Calculated properties

[PBE0-D3(BJ)] gaseous LaCl3(CO): central-atom-to-ligand La-Cl distance = 2.585 Å, central-atom-to-ligand La-C distance = 2.813 Å, IAO net atomic charge on the central lanthanum atom = 1.07 e, net Bader charge on the La center = 2.08 e
[HSE06] amorphous indium gallium zinc oxide (In:Ga:Zn = 4:1:1 in atomic ratio) with interstitial oxygen, peroxide dumbbell when relaxed at charge 0, O–Zn 2.01 Å and O–In 2.21/2.65 Å at one end, O–In 2.20/2.26 Å at the other, εF at CBM, vs. ½O2 (remark: a learned potential made the glass; not checked against measurements, and a related check on crystals missed; one site in one model; includes a lasting rearrangement of the glass): E^f (q = 0) = 0.21 eV
[HSE06 (relaxed in HSE06)] V_O defect in amorphous In-Ga oxide, In/Ga = 1/5, 180-atom model no. 2 (remark: a learned potential made the glass; not checked against measurements): long-range diffusion barrier relative to the most stable site, q = +2 = 1.46 eV
[r2SCAN+rVV10] α-cristobalite SiO2(101) slab bearing 4.9 single silanols (≡Si-OH) per square nanometer of surface, loss peak (mostly the O-H stretch of weakly hydrogen-bonded OH bonded to Si) in the infrared difference spectrum (after less before, reacting groups only, field normal to the surface, 20 cm-1 line width) of the step O-H* + Mo(NtBu)2(NMe2)2 → O-Mo(NtBu)2(NMe2)* + HNMe2, cell area 1.6 nm² (remark: not checked against measurements; the product may have lower forms): decrease in IR intensity per cell (single-line equivalent, matched by peak height) = 35 km/mol